Calculated properties

At the DFT-HSE06 level, VZnCd₂Pb₃ in C2/m, No. 12 (remark: not the ground state) shows a theoretical band gap of 0.00 eV.